Crystal, Case, Theory, Remark, "Infrared intensity I⊥ (per cell, field perpendicular to the surface plane) [km/mol]"
"Si(100)-(2×1), with one H on each dimer atom", "band of the rock of CH2 bonded to C and Si (mixed with the rock of CH2 bonded to two C; one mode per cell) at the reacting site after the step Si-H* + Si(nPr)Cl3 → Si-Si(nPr)Cl2* + HCl, 1.2 nm² cell", r2SCAN+rVV10, "not checked against measurements; this method's intensities are noisy on Si and Ge, and weak ones by twofold or more; the product may have lower forms", 13